Compound; Space group; System; Method; Remark; (S²σ/τ)_max at T = 300 K [×10¹⁰ W/(m K² s)]; (S²σ/τ)_max at T = 600 K [×10¹⁰ W/(m K² s)]; (S²σ/τ)_max at T = 900 K [×10¹⁰ W/(m K² s)]
Tl2CdGeTe4; I-42m; electrons; r2SCAN + SOC; The undoped crystal's own electrons and holes change the coefficient by 10 μV/K or more up to 10¹⁸ per cm³ at 600 K and up to 10¹⁹ at 900 K, and the second set's often at heavier doping and lower temperature too. Those values hang on the gap, and on giving electrons and holes the same relaxation time. r2SCAN usually makes a gap too narrow. HSE06 gives these bands a gap of 0.59 eV; 12; 32; 48